Calculated properties

Al4Pt3IrLa2 [P-4m2] | PBEsol + spin-orbit coupling | resistivity at 300 K with current parallel to a 42 μΩ cm | electrical resistivity along the c axis at 300 K 110 μΩ cm
Co2ErB2 [I4/mmm] | DFT-r2SCAN | resistivity at 300 K with current parallel to a 15 μΩ cm | electrical resistivity along the c axis at 300 K 9.6 μΩ cm
Ni4CaAs3 [P4/mmm] | DFT-r2SCAN | resistivity at 300 K with current parallel to a 31 μΩ cm | electrical resistivity along the c axis at 300 K 45 μΩ cm
Hf2N (dihafnium nitride) [P-3m1] | DFT-r2SCAN | resistivity at 300 K with current parallel to a 42 μΩ cm | electrical resistivity along the c axis at 300 K 37 μΩ cm
PtSrGe3 [I4mm] | PBEsol + spin-orbit coupling | resistivity at 300 K with current parallel to a 20 μΩ cm | electrical resistivity along the c axis at 300 K 27 μΩ cm
Al4Ca [I4/mmm] | DFT-r2SCAN | resistivity at 300 K with current parallel to a 18 μΩ cm | electrical resistivity along the c axis at 300 K 49 μΩ cm
low-temperature covellite (copper(II) sulfide) | DFT-r2SCAN | resistivity at 300 K with current parallel to a 21 μΩ cm | ρ (I ∥ b) at 300 K 23 μΩ cm | electrical resistivity along the c axis at 300 K 200 μΩ cm
GaLa2P [Cmcm] | DFT-r2SCAN | resistivity at 300 K with current parallel to a 69 μΩ cm | ρ (I ∥ b) at 300 K 1100 μΩ cm | electrical resistivity along the c axis at 300 K 54 μΩ cm
Ni2BaSi [Pmmn] | DFT-r2SCAN | resistivity at 300 K with current parallel to a 14 μΩ cm | ρ (I ∥ b) at 300 K 11 μΩ cm | electrical resistivity along the c axis at 300 K 150 μΩ cm
hexagonal close-packed zinc | DFT-r2SCAN | resistivity at 300 K with current parallel to a 6.1 μΩ cm | electrical resistivity along the c axis at 300 K 6.8 μΩ cm; vs expt.: resistivity = 5.83 μΩ cm (hexagonal, in the basal plane), resistivity = 6.13 μΩ cm (along c, 298 K)
ZnSrSi [P63/mmc] | DFT-r2SCAN | resistivity at 300 K with current parallel to a 55 μΩ cm | electrical resistivity along the c axis at 300 K 240 μΩ cm
SnCuLa [P63/mmc] | DFT-r2SCAN | resistivity at 300 K with current parallel to a 25 μΩ cm | electrical resistivity along the c axis at 300 K 98 μΩ cm
Rh4YSi2 [Pnma] | DFT-PBEsol | resistivity at 300 K with current parallel to a 100 μΩ cm | ρ (I ∥ b) at 300 K 36 μΩ cm | electrical resistivity along the c axis at 300 K 91 μΩ cm
C54 titanium digermanide [Fddd] | DFT-r2SCAN | resistivity at 300 K with current parallel to a 13 μΩ cm | ρ (I ∥ b) at 300 K 16 μΩ cm | electrical resistivity along the c axis at 300 K 14 μΩ cm; vs expt.: resistivity = 20 μΩ cm
YSi3 [I4/mmm] | DFT-r2SCAN | resistivity at 300 K with current parallel to a 35 μΩ cm | electrical resistivity along the c axis at 300 K 52 μΩ cm
PtMg2Sr [Cmcm] | PBEsol + spin-orbit coupling | resistivity at 300 K with current parallel to a 24 μΩ cm | ρ (I ∥ b) at 300 K 32 μΩ cm | electrical resistivity along the c axis at 300 K 15 μΩ cm
titanium tin carbide MAX phase | PBEsol + spin-orbit coupling | resistivity at 300 K with current parallel to a 11 μΩ cm | electrical resistivity along the c axis at 300 K 27 μΩ cm
In3Pt2NiSc3 [P-62m] | DFT-r2SCAN | resistivity at 300 K with current parallel to a 64 μΩ cm | electrical resistivity along the c axis at 300 K 21 μΩ cm
LaZn5 [P6/mmm] | DFT-r2SCAN | resistivity at 300 K with current parallel to a 39 μΩ cm | electrical resistivity along the c axis at 300 K 22 μΩ cm
Au4ZrMg2Y [P4/mmm] | PBEsol + spin-orbit coupling | resistivity at 300 K with current parallel to a 39 μΩ cm | electrical resistivity along the c axis at 300 K 36 μΩ cm
NdSb2 (neodymium diantimonide) [Cmce] | DFT-r2SCAN | resistivity at 300 K with current parallel to a 21 μΩ cm | ρ (I ∥ b) at 300 K 36 μΩ cm | electrical resistivity along the c axis at 300 K 450 μΩ cm
BiAg3Se4 [I-42m] | DFT-r2SCAN | resistivity at 300 K with current parallel to a 120 μΩ cm | electrical resistivity along the c axis at 300 K 180 μΩ cm
SnPt2Y [P63/mmc] | PBEsol + spin-orbit coupling | resistivity at 300 K with current parallel to a 16 μΩ cm | electrical resistivity along the c axis at 300 K 48 μΩ cm
Ta5Se2 [I4/mmm] | DFT-r2SCAN | resistivity at 300 K with current parallel to a 42 μΩ cm | electrical resistivity along the c axis at 300 K 340 μΩ cm
InNi2La [Pmma] | DFT-r2SCAN | resistivity at 300 K with current parallel to a 30 μΩ cm | ρ (I ∥ b) at 300 K 29 μΩ cm | electrical resistivity along the c axis at 300 K 44 μΩ cm
Nb2C (diniobium carbide) [P-3m1] | DFT-r2SCAN | resistivity at 300 K with current parallel to a 25 μΩ cm | electrical resistivity along the c axis at 300 K 21 μΩ cm; vs expt.: Nb2C (hcp, P63/mmc): resistivity = 65 μΩ cm (298 K)
Zn2PtSc3 [P-3m1] | DFT-r2SCAN | resistivity at 300 K with current parallel to a 37 μΩ cm | electrical resistivity along the c axis at 300 K 52 μΩ cm
D022 hafnium trialuminide [I4/mmm] | DFT-r2SCAN | resistivity at 300 K with current parallel to a 9.2 μΩ cm | electrical resistivity along the c axis at 300 K 10 μΩ cm
La8GeAs3Se4 [R-3m] | DFT-r2SCAN | resistivity at 300 K with current parallel to a 22 μΩ cm | electrical resistivity along the c axis at 300 K 23 μΩ cm
Sn2CuBa [Cmcm] | PBEsol + spin-orbit coupling | resistivity at 300 K with current parallel to a 34 μΩ cm | ρ (I ∥ b) at 300 K 82 μΩ cm | electrical resistivity along the c axis at 300 K 26 μΩ cm
tulameenite (CuPt2Fe) | DFT-PBEsol | resistivity at 300 K with current parallel to a 23 μΩ cm | electrical resistivity along the c axis at 300 K 16 μΩ cm
AlAg3Y4 [P4/mmm] | DFT-r2SCAN | resistivity at 300 K with current parallel to a 37 μΩ cm | electrical resistivity along the c axis at 300 K 56 μΩ cm